CdLiNaO2 in No. 12, (001)-plane biaxial strain: +2.25%, cell clamped out of plane | HSE06 (remark: doubtful: two programs disagree under PBEsol) | energy relative to the unstrained cell: 6.905 meV/atom
Al2GaAs3 in No. 119, uniaxial [001] strain of +1% | GFN1-xTB (tight binding) | energy relative to the unstrained cell: 0.359 meV/atom | uniaxial stress, positive in tension: 0.506 GPa
Ba2BiNbO6 in C2/m, +1.6% uniaxial strain along [001] | r2SCAN | energy relative to the unstrained cell: 2.078 meV/atom | uniaxial stress, positive in tension: 2.658 GPa
NaCl-type barium monotelluride, (110) biaxial strain, ε = +1.5% | PBEsol | energy relative to the unstrained cell: 3.226 meV/atom | mean in-plane stress, positive in tension: 0.848 GPa
Ca4N2ClI in P-6m2, -2% uniaxial strain along [11-20] | PET-OMat-S (machine-learned potential) | energy relative to the unstrained cell: 2.934 meV/atom | uniaxial stress, positive in tension: -2.256 GPa
ordered ZnSnAs1.5Sb0.5 in No. 5, (001)-plane biaxial strain: -2.4%, cell clamped out of plane | PBEsol | energy relative to the unstrained cell: 13.39 meV/atom | mean in-plane stress, positive in tension: -3.560 GPa
CoNi2Ga in P4/mmm, -1% uniaxial strain along [001] | HSE06 (remark: doubtful) | energy relative to the unstrained cell: 0.082 meV/atom | uniaxial stress, positive in tension: -0.964 GPa
ordered NaIn0.5Ga0.5H2 in No. 38, uniaxial ε_[001] = +2.4%, ε⊥ = 0 | PBEsol | energy relative to the unstrained cell: 1.107 meV/atom | uniaxial stress, positive in tension: 0.924 GPa
ordered Mg0.4Cd0.6Se in No. 166, strained +5.4% in shear between [1-100] and [11-20] | r2SCAN | energy relative to the unstrained cell: 7.686 meV/atom | shear stress: 2.067 GPa
Mg3Zn2Se5 in I-4m2, +3% uniaxial strain along [110], other dimensions held | MACE-MPA-0 (machine-learned potential) | energy relative to the unstrained cell: 4.656 meV/atom | uniaxial stress, positive in tension: 1.926 GPa
tellurium(VI) oxide (TeO3) in No. 167, uniaxial [0001] strain of +2% | r2SCAN | energy relative to the unstrained cell: 3.156 meV/atom | uniaxial stress, positive in tension: 4.466 GPa
VGaFe2 in No. 225, (001) biaxial strain, ε = -2.25% | r2SCAN (remark: doubtful) | energy relative to the unstrained cell: 17.22 meV/atom
ordered CdS0.25Se0.75 in No. 6, (001) biaxial strain, ε = -0.8% | PBEsol | energy relative to the unstrained cell: 0.778 meV/atom | mean in-plane stress, positive in tension: -0.571 GPa
Al2InB2As5 in No. 160, strained +2.25% in shear between [11-20] and [0001] | r2SCAN | energy relative to the unstrained cell: 1.346 meV/atom | shear stress: 0.948 GPa
Mg2PN3 in Cmc21, +1% uniaxial strain along [001] | PBEsol | energy relative to the unstrained cell: 0.472 meV/atom | uniaxial stress, positive in tension: 1.409 GPa
Pt2Au3 in R-3m, +2% biaxial strain in the (0001) plane | OFR2 (remark: doubtful) | energy relative to the unstrained cell: 9.888 meV/atom
ordered In0.5Al0.5P0.5As0.5 in No. 160, (0001)-plane biaxial strain: +1%, cell clamped out of plane | PBEsol | energy relative to the unstrained cell: 2.454 meV/atom | mean in-plane stress, positive in tension: 1.625 GPa
AgYSe2 in No. 12, (010) biaxial strain, ε = -1% | LDA | energy relative to the unstrained cell: 1.334 meV/atom | mean in-plane stress, positive in tension: -0.861 GPa
scheelite zirconium orthogermanate, (100)-plane biaxial strain: +1.6%, cell clamped out of plane | rigid-ion Morse (force field) | energy relative to the unstrained cell: 8.869 meV/atom | mean in-plane stress, positive in tension: 7.984 GPa
TiBaAs2 in No. 194, (0001) biaxial strain, ε = +3.6% | HSE06 | energy relative to the unstrained cell: 19.71 meV/atom | mean in-plane stress, positive in tension: 3.392 GPa
strontium fluorotitanate (SrTiF6) in No. 166, (0001)-plane biaxial strain: -2.25%, cell clamped out of plane | r2SCAN | energy relative to the unstrained cell: 7.710 meV/atom | mean in-plane stress, positive in tension: -4.615 GPa
germanium disulphide (GeS2) in No. 122, uniaxial ε_[110] = +2.4%, ε⊥ = 0 | MACE-MPA-0 (machine-learned potential) | energy relative to the unstrained cell: 1.403 meV/atom | uniaxial stress, positive in tension: 0.731 GPa
Al2GaP2As in No. 156, uniaxial ε_[11-20] = +2%, ε⊥ = 0 | rSCAN | energy relative to the unstrained cell: 4.119 meV/atom | uniaxial stress, positive in tension: 3.092 GPa
ordered Sc0.2Al0.8N in No. 119, uniaxial [100] strain of -2.25% | rVV10 | energy relative to the unstrained cell: 5.220 meV/atom | uniaxial stress, positive in tension: -6.477 GPa
ordered Hg0.25Zn0.5Cd0.25S0.25Se0.75 in No. 8, (001) biaxial strain, ε = +0.75% | Stillinger-Weber (force field) | energy relative to the unstrained cell: 0.885 meV/atom | mean in-plane stress, positive in tension: 0.765 GPa
Sn2ZrS2Se4 in No. 156, uniaxial [0001] strain of +2.4% | MACE-MPA-0+D3(BJ) (machine-learned potential) | energy relative to the unstrained cell: 1.303 meV/atom | uniaxial stress, positive in tension: 0.701 GPa
CoTiGe in No. 189, (0001)-plane biaxial strain: +3.6%, cell clamped out of plane | PET-OMat-S (machine-learned potential) | energy relative to the unstrained cell: 35.61 meV/atom | mean in-plane stress, positive in tension: 10.53 GPa
ordered In0.6Al0.4P0.8Sb0.2 in No. 160, (0001) biaxial strain, ε = +4.5% | PET-OMAD-S (machine-learned potential) | energy relative to the unstrained cell: 36.65 meV/atom | mean in-plane stress, positive in tension: 4.922 GPa
ordered Ga0.75Al0.25N in No. 160, uniaxial ε_[11-20] = +1.6%, ε⊥ = 0 | GFN1-xTB (tight binding) | energy relative to the unstrained cell: 1.775 meV/atom | uniaxial stress, positive in tension: 2.741 GPa
AlZn2MgCa in No. 119, (001) biaxial strain, ε = +1.5% | SOGGA (remark: doubtful) | energy relative to the unstrained cell: 1.986 meV/atom
ordered Ga0.8Al0.2As0.6Sb0.4 in No. 160, (10-10) biaxial strain, ε = +2.4% | GAM | energy relative to the unstrained cell: 8.784 meV/atom | mean in-plane stress, positive in tension: 2.272 GPa
Ga2Se2Te in No. 109, (100)-plane biaxial strain: +4.5%, cell clamped out of plane | PBEsol | energy relative to the unstrained cell: 18.66 meV/atom | mean in-plane stress, positive in tension: 2.168 GPa